With DFT-PBEsol, we obtain for Co3Zn (R-3m) a net moment of 1.1 μB/atom.
Calculations on FeGeAl (I4mm) with MGGAC yield a net moment of 0.3 μB/atom.
With DFT-PBEsol, we obtain for monoclinic MoMnCl5 (C2/c) a net moment of 0.3 μB/atom.
Calculations on hexagonal VPtAl (P63/mmc) (on the lattice of MnPtAl) with DFT-PBEsol yield a net moment of 0.1 μB/atom.
Calculations on tetragonal CrFe5Al4 (P4/mmm) (+2.25% uniaxial strain along [001]) with MN15-L (remark: doubtful) yield a net moment of 0.8 μB/atom.
With MS2, we obtain for trigonal BaRuSbO6 (P312) a net moment of 0.3 μB/atom.
Calculations on tetragonal OsCuC5N6O (I4mm) with PBEsol+U yield a net moment of 0.1 μB/atom.
Calculations on MnCoGa (I4mm) with DFT (r2SCAN) yield a net moment of 1.7 μB/atom.